Computed values

compound & space group & system & functional & remark & result & experimental value \\
\hline
Sr$_2$Au$_4$InGa$_3$ & P-4m2 & neutral Au vacancy (site 3 of 3), 30 atoms per supercell & HSE & - & density of states within about 0.4 eV of the Fermi energy 0.394 states/eV per atom & - \\
Ru$_3$PtAl$_4$ & Pmmm & - & r²SCAN & - & density of states within about 0.4 eV of the Fermi energy 0.494 states/eV per atom & - \\
Zr$_3$RuZn$_2$ & P-3m1 & neutral antisite Zn on the Ru sublattice, 36-site supercell, all Δμ = 0 relative to the elemental phases & r²SCAN & - & energy of formation 0.40 eV & - \\
RhPtCu$_4$ & P4/mmm & (110) slab, 7.7 Å thick film & r²SCAN & - & mean nearest-neighbor separation 2.489 Å; geometric slab thickness excluding atomic radii 5.769 Å; separation of the closest pair of atoms 2.431 Å & - \\
MoP2 & Cmc21 & Cd substituting for Mo, 1 in 12 & r²SCAN & - & density of states within about 0.4 eV of the Fermi energy 0.222 states/eV per atom & - \\
Fe$_2$Al & I4$_1$/amd & (110) slab, 7.6 Å thick film & r²SCAN & - & mean nearest-neighbor separation 2.469 Å; geometric slab thickness excluding atomic radii 6.466 Å; separation of the closest pair of atoms 2.370 Å & - \\
HfTi$_2$Al$_2$ & P4/mbm & (100) slab, 11.1 Å thick film & r²SCAN+SOC & - & density of states within about 0.2 eV of the Fermi energy 1.043 states/eV per atom & - \\
Sr$_6$SeTe$_5$ & C2/m & - & HSE & - & computed bandgap 2.52 eV & - \\
AlB2-type ScB$_2$ & - & Na at the Sc position, site fraction 1/8 & PET-OMat-S (machine-learned potential) & - & substitution energy E$_{sub}$ 4.19 eV & - \\
Ti$_2$WAl & P4/mmm & - & r²SCAN+rVV10 & - & V/N 16.0 A^3/atom & - \\
ScZn$_4$Ga$_2$ & P2/m & - & r²SCAN & - & lattice constant a 3.955 Å; unit-cell parameter b 3.888 Å; c lattice constant 7.580 Å; crystallographic density D$_x$ 6.570 g/cc; mean nearest-neighbor separation 2.537 Å; average nearest-neighbor distance around Sc (CN = 16) 3.193 Å & - \\
InAl$_3$AsSb$_3$ & Cm & - & PET-OMAD-S (machine-learned potential) & - & V/N 28.6 A^3/atom & - \\
V$_4$Ni$_2$P$_3$ & - & (010) film, approximately 10 Å in thickness, {10-10}-oriented in the parent hexagonal frame, tungsten in place of the outermost vanadium & HSEsol & - & work function 4.33 eV & - \\
CsCl-type RhIn & Pm-3m & Fe substituting for In, 1 in 16 & GGA-PBEsol & - & substitution energy E$_{sub}$ 1.05 eV & - \\
ZrS & P4/nmm & W at the Zr position, 12.5% W doping & r²SCAN & - & density of states within about 0.4 eV of the Fermi energy 0.406 states/eV per atom & - \\
LaInZnTe3 & P21/m & - & GGA-PBEsol & - & B$_0$ 24 GPa & - \\
Lu$_2$O$_3$ & R-3c & (0001) slab, 4.9 Å thick film & r²SCAN & - & electron affinity 1.15 eV & Lu2O3 (Ia-3): electron affinity = 2 eV \\
Rb$_4$AuICl$_2$ & P2/m & Te at the Cl position (site 2 of 2), site fraction 1/8 & N12 & doubtful: it includes the strain energy of another functional's geometry & substitution energy E$_{sub}$ 3.40 eV & - \\
Sn$_6$GeO$_8$ & P6$_3$mc & - & TASK & - & computed largest spacing between adjacent energy levels near the Fermi level 3.075 eV; computed E$_{LUMO}$ − E$_{HOMO}$ 3.075 eV & - \\
Ti3Ru2 & P4/mmm & (101) surface, 9.0 Å film & HSE & - & computed bandgap 0.00 eV & - \\
Hf$_5$TiSi$_6$ & C2 & - & SevenNet-0 (machine-learned potential) & - & formation energy -0.83 eV/atom & - \\
ordered Cs$_{0.4}$Li$_{0.6}$I & C2/m & (010) slab, 9.3 Å thick film & HSE & - & electron affinity 1.64 eV & - \\
KTlCl$_4$ & I4$_1$/a & (001) slab, 11.3 Å thick film & LDA & doubtful: it includes the strain energy of another functional's geometry & E$_{surf}$ 0.15 J m-2 & - \\
Ag6Au2Al & Immm & - & r²SCAN & - & formation energy -0.08 eV/atom & - \\